DFT results

According to r2SCAN+U+rVV10, CrScBr$_6$ (P$\bar{3}$1c) has a formation energy per atom of -1.46 eV atom⁻¹.